formula	symmetry	system	functional	remark	result
zinc-blende gallium phosphide	-	Zn_Ga–H_i center, in its lowest form at each charge	HSE06 hybrid DFT	not checked against measurements	change in defect formation energy at -1.5% volumetric strain under hydrostatic deformation, charge state 0 79 meV; change in defect formation energy at +1.5% volumetric strain under hydrostatic deformation, charge state 0 -78 meV; formation energy relative to the unstrained crystal at +2% biaxial strain in the (001) plane, most stable orientation, defect charge 0 -134 meV; strain-induced shift in formation energy for the lowest-energy defect orientation, uniaxial stress along [110], -1% strain, q = 0 20 meV; strain-induced shift in formation energy for the lowest-energy defect orientation, uniaxial stress along [110], +1% strain, q = 0 -43 meV
4H-silicon carbide	-	Cl_C–N_C center, in its lowest form at each charge	HSE06 hybrid DFT	not checked against measurements	change in defect formation energy at -1.5% volumetric strain under hydrostatic deformation, charge state 0 291 meV; change in defect formation energy at +1.5% volumetric strain under hydrostatic deformation, charge state 0 -289 meV; formation energy at -2% (001) biaxial strain relative to the unstrained crystal, q = 0 692 meV; formation energy at +2% (001) biaxial strain relative to the unstrained crystal, q = 0 -804 meV; strain-induced shift in formation energy for the lowest-energy defect orientation, uniaxial stress along [100], -1% strain, q = 0 75 meV; strain-induced shift in formation energy for the lowest-energy defect orientation, uniaxial stress along [100], +1% strain, q = 0 -269 meV
α-quartz GeO2	P3121	F on O's site next to F on O's site, in its lowest form at each charge	HSE06 hybrid DFT	the pair may not be bound; not checked against measurements	formation energy change ΔE_form at the VBM for defect charge +2 and a -1.5% hydrostatic change in cell volume -3 meV; formation energy change ΔE_form at the VBM for defect charge +2 and a +1.5% hydrostatic change in cell volume 2 meV; E_form(ε_biax = -2%) − E_form(ε_biax = 0), (001) plane, q = +2, E_F = E_V 2 meV; E_form(ε_biax = +2%) − E_form(ε_biax = 0), (001) plane, q = +2, E_F = E_V 28 meV; E_form(ε = -1%) − E_form(ε = 0), uniaxial σ ∥ [100], q = +2, E_F = E_V, lowest-energy orientation -16 meV; E_form(ε = +1%) − E_form(ε = 0), uniaxial σ ∥ [100], q = +2, E_F = E_V, lowest-energy orientation -13 meV
cubic Sc2O3	Ia-3	Mg on Sc's site next to N on O's site, in its lowest form at each charge	HSE06 hybrid DFT	the supercell may bias an open shell's anisotropy; not checked against measurements	formation energy change ΔE_form at the VBM for defect charge +3 and a -1.5% hydrostatic change in cell volume 133 meV; formation energy change ΔE_form at the VBM for defect charge +3 and a +1.5% hydrostatic change in cell volume -142 meV; change in defect formation energy at -2% biaxial strain in the (001) plane, most favorable orientation, charge state +3, Fermi level at the VBM 318 meV; change in defect formation energy at +2% biaxial strain in the (001) plane, most favorable orientation, charge state +3, Fermi level at the VBM -31 meV; E_form(ε = -1%) − E_form(ε = 0), uniaxial σ ∥ [110], q = +3, E_F = E_V, lowest-energy orientation 54 meV; E_form(ε = +1%) − E_form(ε = 0), uniaxial σ ∥ [110], q = +3, E_F = E_V, lowest-energy orientation -33 meV
diamond-cubic germanium	-	Bi_Ge–In_Ge center, in its lowest form at each charge	HSE06 hybrid DFT	-	change in defect formation energy at -1.5% volumetric strain under hydrostatic deformation, charge state 0 182 meV; change in defect formation energy at +1.5% volumetric strain under hydrostatic deformation, charge state 0 -176 meV; formation energy relative to the unstrained crystal at -2% biaxial strain in the (001) plane, most stable orientation, defect charge 0 312 meV; formation energy relative to the unstrained crystal at +2% biaxial strain in the (001) plane, most stable orientation, defect charge 0 -309 meV; strain-induced shift in formation energy for the lowest-energy defect orientation, uniaxial stress along [110], -1% strain, q = 0 71 meV; strain-induced shift in formation energy for the lowest-energy defect orientation, uniaxial stress along [110], +1% strain, q = 0 -80 meV
α-alumina	-	Hf_Al–N_O center, in its lowest form at each charge	HSE06 hybrid DFT	the supercell may bias an open shell's anisotropy; not checked against measurements	formation energy change ΔE_form at the VBM for defect charge +1 and a -1.5% hydrostatic change in cell volume 301 meV; formation energy change ΔE_form at the VBM for defect charge +1 and a +1.5% hydrostatic change in cell volume -291 meV; E_form(ε_biax = -2%) − E_form(ε_biax = 0), (001) plane, q = +1, E_F = E_V 749 meV; E_form(ε_biax = +2%) − E_form(ε_biax = 0), (001) plane, q = +1, E_F = E_V -501 meV; E_form(ε = -1%) − E_form(ε = 0), uniaxial σ ∥ [100], q = +1, E_F = E_V, lowest-energy orientation 120 meV; E_form(ε = +1%) − E_form(ε = 0), uniaxial σ ∥ [100], q = +1, E_F = E_V, lowest-energy orientation -109 meV
wurtzite ZnO	P63mc	Na on Zn's site next to S on O's site, in its lowest form at each charge	HSE06 hybrid DFT	not checked against measurements	formation energy change ΔE_form at the VBM for defect charge +3 and a -1.5% hydrostatic change in cell volume 372 meV; formation energy change ΔE_form at the VBM for defect charge +3 and a +1.5% hydrostatic change in cell volume -380 meV; E_form(ε_biax = -2%) − E_form(ε_biax = 0), (001) plane, q = +3, E_F = E_V 371 meV; E_form(ε_biax = +2%) − E_form(ε_biax = 0), (001) plane, q = +3, E_F = E_V -484 meV; E_form(ε = -1%) − E_form(ε = 0), uniaxial σ ∥ [100], q = +3, E_F = E_V, lowest-energy orientation 84 meV; E_form(ε = +1%) − E_form(ε = 0), uniaxial σ ∥ [100], q = +3, E_F = E_V, lowest-energy orientation -24 meV
wurtzite aluminum nitride	-	B_Al–Ca_Al center, in its lowest form at each charge	HSE06 hybrid DFT	not checked against measurements	change in defect formation energy at -1.5% volumetric strain under hydrostatic deformation, charge state 0 165 meV; change in defect formation energy at +1.5% volumetric strain under hydrostatic deformation, charge state 0 -167 meV; formation energy at -2% (001) biaxial strain relative to the unstrained crystal, q = 0 414 meV; formation energy at +2% (001) biaxial strain relative to the unstrained crystal, q = 0 -506 meV; strain-induced shift in formation energy for the lowest-energy defect orientation, uniaxial stress along [100], -1% strain, q = 0 -7 meV; strain-induced shift in formation energy for the lowest-energy defect orientation, uniaxial stress along [100], +1% strain, q = 0 -133 meV
rhombohedral perovskite lanthanum aluminate	-	Ca_La–Mg_Al center, in its lowest form at each charge	HSE06 hybrid DFT	rough, as the host's stress is far from linear; not checked against measurements	change in defect formation energy at -1.5% volumetric strain under hydrostatic deformation, charge state 0 148 meV; change in defect formation energy at +1.5% volumetric strain under hydrostatic deformation, charge state 0 -154 meV; strain-induced shift in formation energy for the lowest-energy defect orientation, uniaxial stress along [100], -1% strain, q = 0 -12 meV
diamond cubic Si	Fd-3m	Pt on Si's site next to Zn on Si's site, in its lowest form at each charge	HSE06 hybrid DFT	-	formation energy change ΔE_form at the VBM for defect charge -1 and a -1.5% hydrostatic change in cell volume 4 meV; formation energy change ΔE_form at the VBM for defect charge -1 and a +1.5% hydrostatic change in cell volume -8 meV; change in defect formation energy at -2% biaxial strain in the (001) plane, most favorable orientation, charge state -1, Fermi level at the VBM -208 meV; change in defect formation energy at +2% biaxial strain in the (001) plane, most favorable orientation, charge state -1, Fermi level at the VBM -275 meV; E_form(ε = -1%) − E_form(ε = 0), uniaxial σ ∥ [110], q = -1, E_F = E_V, lowest-energy orientation -119 meV; E_form(ε = +1%) − E_form(ε = 0), uniaxial σ ∥ [110], q = -1, E_F = E_V, lowest-energy orientation -118 meV